[r2SCAN on r2SCAN+rVV10 geometries] O(2×1)/Mo(110) with threefold-hollow adsorption at θ_O = 0.5, surface Mo atom (bonded to 2 O and 10 Mo, and to F of the adsorbate; 1.1 Å below the adsorbate-free surface's top heavy atom) beside intact adsorbed HfF4, coverage 0.89 per nm²: Bader atomic charge q(Mo) in the electronic ground state = 0.58 e, final-state Bader charge of Mo, including the core-hole charge = 0.14 e